First-principles data

ensemble Monte Carlo (on r2SCAN's valleys corrected by HSE06) predicts that clinopyroxene zinc metasilicate (space group C2/c) has an electron mobility along the field by Monte Carlo of 86 cm²/(V s), a mean energy of electrons at 300 kV/cm of 0.083 eV, a mean velocity of electrons over their first 50 nm at 300 kV/cm of 1.331 10⁷ cm/s and a drift velocity of electrons at 300 kV/cm of 1.37 10⁷ cm/s.

ensemble Monte Carlo (on r2SCAN's valleys corrected by HSE06) predicts that Cu₂BeGeS₄ (space group I-4) (bands: hse06, direction: fastest, kelvin: 300, field: 100, length: 50) has an electron mobility along the field by Monte Carlo of 190 cm²/(V s).

ensemble Monte Carlo (on r2SCAN's valleys corrected by HSE06) predicts that YAlSe₃ (space group Pm) has an electron mobility along the field by Monte Carlo of 86 cm²/(V s), a mean energy of electrons at 100 kV/cm of 0.067 eV, a mean velocity of electrons over their first 50 nm at 100 kV/cm of 0.723 10⁷ cm/s and a drift velocity of electrons at 100 kV/cm of 0.75 10⁷ cm/s.

ensemble Monte Carlo (on r2SCAN's valleys corrected by HSE06) gives Zn₃BeS₄ (space group I-42m) (bands: hse06, direction: fastest, kelvin: 300, field: 100, length: 50) an electron mobility along the field by Monte Carlo of 380 cm²/(V s).

ensemble Monte Carlo (on r2SCAN's valleys corrected by HSE06) gives KCuZrSe3 (space group Cmcm) (remark: with imaginary phonons left out, with couplings borrowed from higher states) an electron mobility along the field by Monte Carlo of 42 cm²/(V s), a mean energy of electrons at 20 kV/cm of 0.040 eV, a mean velocity of electrons over their first 50 nm at 20 kV/cm of 0.08 10⁷ cm/s and a drift velocity of electrons at 20 kV/cm of 0.0805 10⁷ cm/s.

ensemble Monte Carlo (on r2SCAN's valleys corrected by HSE06) predicts that HfSnO₄ (space group P2/c) (bands: hse06, direction: fastest, kelvin: 300, field: 300, length: 50) has an electron mobility along the field by Monte Carlo of 150 cm²/(V s).

ensemble Monte Carlo (on r2SCAN's valleys corrected by HSE06) gives BaCu₂Se₂ (space group I4/mmm) an electron mobility along the field by Monte Carlo of 120 cm²/(V s) and a mean velocity of electrons over their first 50 nm at 100 kV/cm of 1.15 10⁷ cm/s.

ensemble Monte Carlo (on r2SCAN's valleys corrected by HSE06) predicts that PbZrO4 (space group P2/c) (bands: hse06, direction: fastest, kelvin: 300, field: 100, length: 50) has an electron mobility along the field by Monte Carlo of 98 cm²/(V s).

ensemble Monte Carlo (on r2SCAN's valleys corrected by HSE06) gives CaAl2S4 (space group R-3m) an electron mobility along the field by Monte Carlo of 210 cm²/(V s), a mean energy of electrons at 100 kV/cm of 0.084 eV, a mean velocity of electrons over their first 50 nm at 100 kV/cm of 1.24 10⁷ cm/s and a drift velocity of electrons at 100 kV/cm of 1.33 10⁷ cm/s.

ensemble Monte Carlo (on r2SCAN's valleys corrected by HSE06) predicts that CaAu₂O₄ (space group I4₁/a) has an electron mobility along the field by Monte Carlo of 12 cm²/(V s), a mean energy of electrons at 300 kV/cm of 0.050 eV, a mean velocity of electrons over their first 50 nm at 300 kV/cm of 0.277 10⁷ cm/s and a drift velocity of electrons at 300 kV/cm of 0.28 10⁷ cm/s.

ensemble Monte Carlo (on r2SCAN's valleys corrected by HSE06, with an input set by hand) gives K3Ag3As2 (space group R-3m) (bands: hse06, direction: fastest, kelvin: 300, field: 100, length: 50, screening: 0) (remark: with an input chosen by hand) an electron mobility along the field by Monte Carlo of 3600 cm²/(V s).

ensemble Monte Carlo (on r2SCAN's valleys corrected by HSE06) gives brannerite-type ZnV2O6 (space group C2/m) (remark: with couplings borrowed from higher states) an electron mobility along the field by Monte Carlo of 6 cm²/(V s), a mean energy of electrons at 300 kV/cm of 0.042 eV, a mean velocity of electrons over their first 50 nm at 300 kV/cm of 0.145 10⁷ cm/s and a drift velocity of electrons at 300 kV/cm of 0.15 10⁷ cm/s.